Calculated properties

Q: What does HSEsol give for TiSn₂GeO₈ (P1̄) (remark: doubtful: it includes the strain energy of another functional's geometry)?
A: The mixing enthalpy with respect to C2/m Sn₃GeO₈ and C2/m Ti₃GeO₈ is 12.61 meV atom⁻¹.